Simulation summary

At the PET-OMAD-S (machine-learned potential) level, the (11$\bar{2}$0) face of YTlSeTe in P$\bar{6}$m2 (film thickness 4.2 Å) shows a surface energy of 0.42 J/m2.

According to r²SCAN, the (0 0 1) face of Ti$_2$Al in Pnma (film thickness 12.6 Å) has a surface energy of 2.03 J/m2.

According to PET-MAD-S 1.6 (machine-learned potential), the (1 0 0) face of PdTl$_2$Br$_2$Cl$_4$ in I4/mmm (film thickness 13.9 Å) has a surface energy of 0.12 J/m2.

At the MS-PBEl level, the (001) surface of Ni5SnAs2 in Immm (11.1 Å film) (remark: doubtful: it includes the strain energy of another functional's geometry) shows a surface energy of 1.17 J/m2.

At the PET-MAD-S 1.6 (machine-learned potential) level, the (1 1 0) face of TaRhAl$_2$ in P4/mmm (film thickness 16.5 Å) shows a surface energy of 2.14 J/m2.

At the r²SCAN level, the (0 0 1) face of Pt$_2$Cu$_{13}$ in P$\bar{1}$ (film thickness 10.9 Å) shows a surface energy of 1.79 J/m2.

According to HSE, the (0 1 0) face of Hf$_3$NbCN$_2$ in Imm2 (film thickness 6.8 Å) (remark: doubtful: it includes the strain energy of another functional's geometry) has a surface energy of 1.51 J/m2.

According to HSE, the (10$\bar{1}$1) face of Y$_3$Se$_2$ in R$\bar{3}$c (film thickness 14.2 Å) (remark: doubtful: it includes the strain energy of another functional's geometry) has a surface energy of 0.82 J/m2.

According to HISS, the (1 0 1) face of La$_2$Rh$_2$Pd in P4/mbm (film thickness 12.0 Å) (remark: doubtful: it includes the strain energy of another functional's geometry) has a surface energy of 0.96 J/m2.

At the r²SCAN level, the (001) surface of ZrInSn in Cmcm (8.3 Å film) shows a surface energy of 1.19 J/m2.

According to BEEF-vdW, the (0 0 1) face of HfCoSi in Pnma (film thickness 7.0 Å) (remark: doubtful: it includes the strain energy of another functional's geometry) has a surface energy of 2.75 J/m2.

According to GGA-PBEsol, the (1 0 1) face of MgHf$_4$In$_5$ in P4/mmm (film thickness 12.2 Å) has a surface energy of 1.48 J/m2.